Calculations on As on Ga's site next to Be on Ga's site in zinc-blende GaAs (F-43m) (charge 0, spin 1/2, about Cs symmetry, nucleus: As with 4 As at 2.52 to 2.58 Å, part of the defect, 2.58 Å from the atom with the most spin) with PBEsol on HSE06 geometries yield a ⁷⁵As nuclear quadrupole coupling constant of -17.0 MHz and a spin density integrated over the atom's Voronoi cell of 0.082 electrons.

With HSE06, we obtain for the As_{Si}-Sn_{Si} complex in quartz (silicon dioxide) (P3221) (charge 0, spin 1/2, about C1 symmetry, nucleus: As with 4 O at 1.74 to 1.83 Å, part of the defect and with the most spin) (remark: this charge is never the stable one) a ⁷⁵As nuclear quadrupole coupling constant of -90.2 MHz, an asymmetry of the EFG tensor of 0.47, a spin density integrated over the atom's Voronoi cell of 0.431 electrons, a spin-up minus spin-down s occupation in the atom's PAW sphere of 0.170 electrons, a spin-up minus spin-down p occupation in the atom's PAW sphere of 0.106 electrons and an integrated d spin density inside the atomic PAW sphere of 0.019 electrons.